Calculated properties

La-doped polar orthorhombic ZrO2 (Pca2₁) with La on 6.25% of cation sites, compensating vacancies on 1.56% of O sites, and the dopants filling adjacent cation planes normal to b in turn, fully relaxed Zr30La2O63 supercell by PBEsol (remark: not checked against measurements) → average ion-clamped dielectric constant ε_∞ 5.46